Computed values

Crystal, Space group, System, Theory, Result
AlNbO4, P2/c, "+2% biaxial strain parallel to (100), zero out-of-plane strain", r²SCAN, ΔE vs. the undeformed cell 12.04 meV/atom; average in-plane stress (σ_xx + σ_yy)/2 (tensile > 0) 9.257 GPa
InGaTe2, I4/mcm, -1.5% uniaxial strain along [100], MACE-MPA-0 (machine-learned potential), ΔE vs. the undeformed cell 0.537 meV/atom; stress along the uniaxial loading direction (positive for tension) -0.370 GPa
zincblende CdS, -, uniaxial strain ε = -0.75% along [111], PBEsol, ΔE vs. the undeformed cell 0.307 meV/atom; stress along the uniaxial loading direction (positive for tension) -0.510 GPa
Li3NbO4, I4/mmm, +1.5% (110) biaxial strain, r²SCAN+D3(BJ)-ATM, ΔE vs. the undeformed cell 3.058 meV/atom; average in-plane stress (σ_xx + σ_yy)/2 (tensile > 0) 3.645 GPa
Na2CdSnS4, I-4, [110]–[001] shear strain: +3.38%, PET-MAD-S 1.6 (machine-learned potential), ΔE vs. the undeformed cell 1.616 meV/atom; τ 0.544 GPa
BeCdSe2, Cm, -1.5% (010) biaxial strain, r²SCAN, ΔE vs. the undeformed cell 4.011 meV/atom; average in-plane stress (σ_xx + σ_yy)/2 (tensile > 0) -1.933 GPa
NH4At, Imm2, +1% (001) biaxial strain, PBEsol, ΔE vs. the undeformed cell 0.208 meV/atom; average in-plane stress (σ_xx + σ_yy)/2 (tensile > 0) 0.205 GPa
AgCuIn2Te4, I-42m, +2% (001) biaxial strain, PET-OMat-S (machine-learned potential), ΔE vs. the undeformed cell 3.482 meV/atom; average in-plane stress (σ_xx + σ_yy)/2 (tensile > 0) 0.837 GPa
thortveitite-type In2Si2O7, -, uniaxial strain ε = +2% along [001], vdW-DF-cx, ΔE vs. the undeformed cell 2.009 meV/atom; stress along the uniaxial loading direction (positive for tension) 2.697 GPa
Mg2Al2Te4Se, P-3m1, uniaxial strain ε = -0.5% along [1-100], r²SCAN+D3(BJ), ΔE vs. the undeformed cell 0.144 meV/atom; stress along the uniaxial loading direction (positive for tension) -0.327 GPa
wurtzite BN, -, [11-20]–[1-100] shear strain: +2.25%, PBEsol, ΔE vs. the undeformed cell 3.755 meV/atom; τ 9.099 GPa
Si6CSn2Ge3, C2, +1.6% (001) biaxial strain, r²SCAN, ΔE vs. the undeformed cell 5.857 meV/atom; average in-plane stress (σ_xx + σ_yy)/2 (tensile > 0) 2.771 GPa
MgHgZnSe3, P3m1, -2% biaxial strain in the (11-20) plane, Hartree-Fock, ΔE vs. the undeformed cell 6.827 meV/atom; average in-plane stress (σ_xx + σ_yy)/2 (tensile > 0) -1.946 GPa
corundum-type In2S3, -, [0001]–[1-100] shear strain: +1.5%, LDA, ΔE vs. the undeformed cell 0.309 meV/atom; τ 0.312 GPa
Al3BN2P2, P-4m2, +0.8% (001) biaxial strain, PET-OMat-S+D3(BJ) (machine-learned potential), ΔE vs. the undeformed cell 0.996 meV/atom; average in-plane stress (σ_xx + σ_yy)/2 (tensile > 0) 1.544 GPa
2H delafossite CuAlO2, -, uniaxial strain ε = -4.5% along [1-100], MS-B86bl, ΔE vs. the undeformed cell 19.25 meV/atom; stress along the uniaxial loading direction (positive for tension) -13.38 GPa
ilmenite-type MgGeO3, R-3, +0.5% uniaxial strain along [0001], PET-OMat-S (machine-learned potential), ΔE vs. the undeformed cell 0.197 meV/atom; stress along the uniaxial loading direction (positive for tension) 1.236 GPa
Cd2Ag3, Immm, "uniaxial [001] strain of -4.5%, laterally clamped", PET-OMat-S (machine-learned potential), ΔE vs. the undeformed cell 15.30 meV/atom; stress along the uniaxial loading direction (positive for tension) -6.277 GPa
TiRuFeGe, F-43m, "uniaxial [001] strain of +3%, laterally clamped", revTPSS, ΔE vs. the undeformed cell 8.110 meV/atom; stress along the uniaxial loading direction (positive for tension) 11.57 GPa
stannite Cu2ZnGeS4, I-42m, uniaxial strain ε = +2.4% along [001], PBEsol, ΔE vs. the undeformed cell 2.032 meV/atom; stress along the uniaxial loading direction (positive for tension) 1.527 GPa
ordered Zn0.2Cd0.8S0.2Se0.8, Imm2, [100]–[010] shear strain: +3%, MACE-MPA-0 (machine-learned potential), ΔE vs. the undeformed cell 0.660 meV/atom; τ 0.251 GPa
M'-YTaO4, P2/c, -1.5% biaxial strain in the (010) plane, PBEsol, ΔE vs. the undeformed cell 6.147 meV/atom; average in-plane stress (σ_xx + σ_yy)/2 (tensile > 0) -5.531 GPa
CdI2-type HfSe2, -, uniaxial strain ε = -1% along [11-20], r²SCAN+rVV10, ΔE vs. the undeformed cell 0.981 meV/atom; stress along the uniaxial loading direction (positive for tension) -1.237 GPa
CuSi2P3, Imm2, -2% (100) biaxial strain, r²SCAN, ΔE vs. the undeformed cell 10.18 meV/atom; average in-plane stress (σ_xx + σ_yy)/2 (tensile > 0) -4.485 GPa